Computed values

formula, case, functional, remark, result
low-density amorphous InGaZnO4 (5.53 g/cm³), "O atom (bonded to 2 Ga and 1 Zn; 3.34 Å from the defect) at an O vacancy holding two H (charge +2; as one H on metal and a hydroxyl; the missing O was bonded to 1 Ga and 2 Zn; nearest metals Ga at 2.1 Å, Zn at 2.2 Å, Zn at 2.5 Å, Zn at 3.3 Å and Ga at 3.9 Å)", LAK on r²SCAN geometries, such values missed their lab check; a learned potential made the glass, ¹⁷O quadrupole coupling C_Q (eQV_zz/h) 4.13 MHz
otherwise Cl-terminated Si(001)-(2×1), "reaction NH3(g) → NH2* + H* (dissociative adsorption) at the two atoms of one dimer (bare Si and bare Si), A_cell = 2.36 nm²", HSE06-D3(BJ)//r²SCAN+rVV10 with a CCSD(T) cluster correction, not checked against measurements, ΔE_ads of the pre-reaction complex (negative when bound) -1.94 eV; reaction energy ΔE (separated reactants → product) -2.60 eV
amorphous SiO2 with 4.1 OH per nm², "reaction Ru(tmm)(CO)3 → Ru(tmm)(CO)2* + CO (Ru(tmm)(CO)3 = tricarbonyl(trimethylenemethane)ruthenium) at a full inhibitor layer of trimethoxy(phenyl)silane (bound by SiPh(OMe)3 + H* → SiC8H11O2* + CH4O; 2.1 per nm²), less one molecule per cell,, 1.45 nm² cell, gas at 10 Pa", transition-state theory on optB88-vdW//r²SCAN+rVV10, not checked against measurements; an unconfirmed saddle; one patch of a glass that a learned potential made; the reference layer relaxed to a lower form; the slab has a lower form; with estimated vibrations, "log10 of net reaction events per site per second at 150 °C, disregarding competing reactions -10.7; log10 of net reaction events per site per second at 250 °C, disregarding competing reactions -9.0; log10 of net reaction events per site per second at 350 °C, disregarding competing reactions -7.8"
nitrogen substituting for oxygen in amorphous indium gallium zinc oxide (In:Ga:Zn = 1:1:2), "averaged over sites, Fermi level at E_C, chemical potentials from ½N2 and ½O2", HISS, "a learned potential made the glass; not checked against measurements, and a related check on crystals missed; a single hole may be bound too weakly", formation energy in charge state 0 4.78 eV